diamond cubic Si [Fd-3m], In on Si's site, charge 0, spin 1/2, about Cs symmetry, nucleus: Si with 4 Si at 2.35 to 2.36 Å, 3.72 Å from the atom with the most spin by HSE06 (remark: the cell is far too small for this state; the isotropic part lacks core polarization) -> ²⁹Si a_iso -5.06 MHz, anisotropic ²⁹Si hyperfine constant b (A∥ = a + 2b) -4.16 MHz